| Compound | Space group | Case | Theory | Result |
|---|---|---|---|---|
| CGaZr<sub>2</sub> (11-20) surface | R3m, rhombohedral | film thickness 9.9 Å | DFT (PBEsol) | work function 2.83 eV |
| MoNi<sub>14</sub>V | Imm2, orthorhombic | - | r2SCAN meta-GGA | density of states within about 0.4 eV of the Fermi energy 1.449 states/eV per atom; formation energy referenced to the P-6m2 phases of VNi<sub>7</sub> and MoNi<sub>7</sub> -1.665 meV atom⁻¹ |
| MoN | P6<sub>3</sub>/mmc, hexagonal | substitutional zinc on the molybdenum site (ZnMo) (site 1 of 2), 25% Zn doping | DFT-LDA | density of states within about 0.4 eV of the Fermi energy 0.246 states/eV per atom |
| Al<sub>5</sub>Co<sub>4</sub>Ir (110) surface | P4/mmm, tetragonal | film thickness 4.1 Å | DFT (PBEsol) | density of states within about 0.2 eV of the Fermi energy 1.539 states/eV per atom |
| AlHfNiPd | P-6m2, hexagonal | neutral nickel antisite on the hafnium site (NiHf) (14-fold site), periodic cell with 32 atoms | optB88-vdW | density of states within about 0.4 eV of the Fermi energy 0.592 states/eV per atom |
| CaLa<sub>2</sub>Zn | P4/mmm, tetragonal | neutral calcium vacancy defect (VCa), periodic cell with 32 atoms | AM05 | density of states within about 0.4 eV of the Fermi energy 1.252 states/eV per atom |
| FeLaO<sub>6</sub>Ti<sub>2</sub> | R3, rhombohedral | neutral iron vacancy defect (VFe), periodic cell with 40 atoms | optB88-vdW | density of states within about 0.4 eV of the Fermi energy 0.457 states/eV per atom; spin polarisation near the Fermi level -63.13 %; net spin magnetisation per cell 10.16 μB; largest local spin magnetic moment μ<sub>spin</sub> 3.473 μB |
| ZrTiSe4 | P2/m | Hf substituting for Zr, 1 in 4 | vdW-DF | density of states within about 0.4 eV of the Fermi energy 0.258 states/eV per atom |